First-principles data

## ZrO₂ (monoclinic, P21/c), in-plane lattice fixed to the polar phase's (011) plane at -3% biaxial strain, most stable orientation of this phase
HSE06 on r2SCAN+rVV10 geometries results
remark: not checked against measurements
ΔE vs. polar Pca21 film: -114.7 meV per formula unit

## gallium-doped ZrO₂, antipolar orthorhombic phase (Pbca), 6.25% of cation sites doped, 1.56% of oxygen sites vacant as compensation, on a (111) polar-phase template at +2% epitaxial strain, in its own energetically favored orientation, one Zr₃₀Ga₂O₆₃ quasirandom configuration
r2SCAN+rVV10 results
remark: not checked against measurements
ΔE vs. polar Pca21 film: 12.6 meV per formula unit